Calculations on the (100) surface of SO3 (P2_1/c) with r2SCAN+rVV10 yield a surface energy per unit area of 0.11 J/m^2.
Calculations on Mg3SeS2 (Cc) with HSE06 yield a ΔH_f of -1.51 eV per atom.
With r2SCAN, we obtain for the (110) surface of Li-Pt compound LiPt7 (Fm-3m) an E_vac − E_F of 5.04 eV.
With HSE06, we obtain for the barium bismuth oxide Ba3Bi2O8 (R-3m) a calculated VBM–CBM gap of 3.06 eV.